{"compound": "rhombohedral lithium azide (11-20)", "space_group": "R-3m", "system": "9.7 Å film", "method": "WC", "ionization energy [eV]": 6.02}
{"compound": "trigonal CoAs2O6 (11-20)", "space_group": "P-31m", "system": "4.8 Å film", "method": "HISS", "remark": "not the ground state", "ionization energy [eV]": 9.49}
{"compound": "lanthanum dititanate", "system": "(110) film, about 12 Å thick (on the ordered crystal's own axes), with Se for the outermost O", "method": "HSE", "ionization energy [eV]": 6.86}
{"compound": "Ag2SO3", "space_group": "P21/c", "system": "(001) surface, 4.7 Å film", "method": "HSE", "ionization energy [eV]": 6.52}
{"compound": "monoclinic Sb2Te5", "space_group": "C2/m", "system": "sheet, 2 layers", "method": "r2SCAN+D3(BJ)", "ionization energy [eV]": 5.06}
{"compound": "GaSF", "space_group": "Pnnm", "system": "sheet, 3 layers", "method": "LDA", "ionization energy [eV]": 8.64}
{"compound": "monoclinic AgBi2S3F (010)", "space_group": "P2_1/m", "system": "7.9 Å film", "method": "r²SCAN", "ionization energy [eV]": 5.35}
{"compound": "monoclinic Si3Ge2Sn (010)", "space_group": "Cm", "system": "8.0 Å film, hydrogen-capped", "method": "r²SCAN", "ionization energy [eV]": 4.70}
{"compound": "ScBiS2", "system": "(010) film, about 7 Å thick ({11-20} on the underlying hexagonal axes), with Y for the outermost Sc", "method": "r²SCAN", "ionization energy [eV]": 3.42}
{"compound": "monoclinic TlCuTiTe3 (010)", "space_group": "P2_1/m", "system": "7.8 Å film", "method": "HSE", "ionization energy [eV]": 5.30}
{"compound": "monoclinic CaMnCl6", "space_group": "C2", "system": "sheet, 1 layer", "method": "HISS", "ionization energy [eV]": 9.30}
{"compound": "BaO3", "space_group": "Aea2", "system": "(010) surface, 10.7 Å film", "method": "optB88-vdW", "ionization energy [eV]": 4.74}